DFT results

* Ba2MgTeO6 [Fm-3m]: LDA enthalpy of formation -2.7 eV atom⁻¹
* Si2C3 [I-4m2]: SCAN V/N 9 Å³/atom
* ZnNi2Ga [P4/mmm]: HSE06 θ$_{D}$ from elastic constants 376.1 K
* IrPdCuGa [F$\bar{4}$3m], -2% biaxial strain in the (001) plane: HSE06 DOS within ~0.2 eV of E$_{F}$ 0.229 states/eV per atom, average Fermi velocity 8.347 10⁵ m/s, strain-induced change in total energy 7.060 meV/atom, average of the two in-plane principal stresses (tension taken as positive) -4.004 GPa
* VGa [Cmcm], +0.75% biaxial strain in the (001) plane: CHGNet 0.3.0 (machine-learned potential) (remark: without LO-TO splitting) highest optical phonon frequency at Γ 228 cm-1
* FrRb2TaO4 [I-42m], -2% biaxial strain in the (001) plane: PET-MAD-S 1.6 (machine-learned potential) V/N 24 Å³/atom
* BaAgAl$_{6}$ [P4/mmm]: PET-OMat-S (machine-learned potential) B$_{0}$ 56 GPa
* CaGa2As2O7 [R32]: HSE06 (remark: without LO-TO splitting) highest optical phonon frequency at Γ 954 cm-1